When SrMg2O3 (Immm) is calculated with r2SCAN, the shear modulus is 76 GPa and the modulus of elasticity is 189 GPa.

When Li2Cu5Zn5 (C2/m) is calculated with r2SCAN, the shear modulus is 29 GPa and the modulus of elasticity is 79 GPa.

We ran r2SCAN+rVV10 on Ni2CoSe4 (Cm) and found that its shear modulus is 41 GPa and its modulus of elasticity is 107 GPa.

When Zn3Mo2O9 (P2_1/m) is calculated with r2SCAN+U, the shear modulus is 28 GPa and the modulus of elasticity is 71 GPa.

When potassium nickel phosphate (Pna2_1) is calculated with r2SCAN+U, the shear modulus is 29 GPa and the modulus of elasticity is 75 GPa.

We ran r2SCAN on NpRu6Al5 (C2/m) and found that its shear modulus is 98 GPa and its modulus of elasticity is 255 GPa.

When In4SbTe3 (Pm-3m) is calculated with r2SCAN+rVV10, the shear modulus is 25 GPa and the modulus of elasticity is 65 GPa.

When Sc6Ir2O (P21/c) is calculated with r2SCAN, the shear modulus is 35 GPa and the modulus of elasticity is 94 GPa.

When inverse perovskite potassium auride oxide is calculated with r2SCAN, the shear modulus is 13 GPa and the modulus of elasticity is 33 GPa.

We ran r2SCAN on TiVP (Pnma) and found that its shear modulus is 126 GPa and its modulus of elasticity is 311 GPa.

When rubidium chromate (Pnma) is calculated with r2SCAN, the shear modulus is 14 GPa and the modulus of elasticity is 36 GPa.

We ran r2SCAN on KTbGeS4 (P21) and found that its shear modulus is 16 GPa and its modulus of elasticity is 39 GPa.

We ran r2SCAN on CaScAlSiO6 (P2_1/c) and found that its shear modulus is 66 GPa and its modulus of elasticity is 167 GPa.

When Ti2Be2Ga (Cmmm) is calculated with r2SCAN, the shear modulus is 94 GPa and the modulus of elasticity is 228 GPa.

We ran r2SCAN+U on Ca3Mo2O7 (Cc) and found that its shear modulus is 68 GPa and its modulus of elasticity is 177 GPa.

When half-Heusler MnCoSb is calculated with r2SCAN, the shear modulus is 61 GPa and the modulus of elasticity is 153 GPa.

When MgHfPd (P4/nmm) is calculated with r2SCAN, the shear modulus is 46 GPa and the modulus of elasticity is 118 GPa.

When TiGe2O6 (P4_2/mnm) is calculated with r2SCAN+U, the shear modulus is 138 GPa and the modulus of elasticity is 348 GPa.

We ran r2SCAN on Sr3Ga2P4 (C2/c) and found that its shear modulus is 32 GPa and its modulus of elasticity is 79 GPa.

We ran r2SCAN+rVV10 on ordered Cd0.5Zn0.5S (P-4m2) and found that its shear modulus is 23 GPa and its modulus of elasticity is 63 GPa.

We ran r2SCAN+rVV10 on Sr3Bi2O (Cmcm) and found that its shear modulus is 23 GPa and its modulus of elasticity is 59 GPa.

When CrPtAl (P6_3/mmc) is calculated with r2SCAN, the shear modulus is 62 GPa and the modulus of elasticity is 166 GPa.

When Zr6CN2 (P-31m) is calculated with r2SCAN, the shear modulus is 78 GPa and the modulus of elasticity is 198 GPa.

When Mg2CoIr5B2 (P4/mbm) is calculated with r2SCAN, the shear modulus is 105 GPa and the modulus of elasticity is 275 GPa.

We ran r2SCAN+rVV10 on SbSeS5 (P1) and found that its shear modulus is 5 GPa and its modulus of elasticity is 12 GPa.

We ran r2SCAN+rVV10 on InAsSe (C2/m) and found that its shear modulus is 16 GPa and its modulus of elasticity is 40 GPa.

When Ca4MgSn3 (I4/mcm) is calculated with r2SCAN, the shear modulus is 19 GPa and the modulus of elasticity is 50 GPa.

When GaTiO3 (P-31m) is calculated with r2SCAN, the shear modulus is 54 GPa and the modulus of elasticity is 143 GPa.

When Ir3Ge7-type molybdenum antimonide is calculated with r2SCAN, the shear modulus is 57 GPa and the modulus of elasticity is 146 GPa.

When orthorhombic palladium diselenide is calculated with r2SCAN+rVV10, the shear modulus is 22 GPa and the modulus of elasticity is 58 GPa.

We ran r2SCAN+rVV10 on ZnZrCl6 (P-31c) and found that its shear modulus is 10 GPa and its modulus of elasticity is 24 GPa.

We ran r2SCAN on zinc selenite (Pnma) and found that its shear modulus is 46 GPa and its modulus of elasticity is 119 GPa.